First-principles data

At the r²SCAN level, Sb substituting for Se (6-fold site) in CsCuZrSe3 (Cmcm) (1 in 18) shows a substitution energy of 2.64 eV.
At the vdW-DF-C09 level, the ordered Hg0.5Zn0.5S (0 1 0) surface (Pmc2_1) (20.7 Å film) shows a surface energy of 0.47 J/m².